{"formula": "Ti2Cu3Ag3", "sg": "#25", "case": "(001)-plane biaxial strain: +2.4%", "xc": "r²SCAN", "maximum first-shell Ti–neighbour separation r_max [angstrom]": 2.920, "(001) out-of-plane strain [%]": -2.046}
{"formula": "Ti5C2N3", "sg": "Immm", "case": "+1.5% biaxial strain in the (001) plane", "xc": "r²SCAN", "maximum first-shell Ti–neighbour separation r_max [angstrom]": 2.175, "(001) out-of-plane strain [%]": -0.723}
{"formula": "Ti3SnO8", "sg": "#3", "case": "+1.5% [100] uniaxial strain", "xc": "r²SCAN", "maximum first-shell Ti–neighbour separation r_max [angstrom]": 2.157, "average lateral strain [%]": -0.545}
{"formula": "TiMo4", "sg": "#12", "case": "(010)-plane biaxial strain: +3%", "xc": "r²SCAN", "maximum first-shell Ti–neighbour separation r_max [angstrom]": 2.859, "(010) out-of-plane strain [%]": -2.821}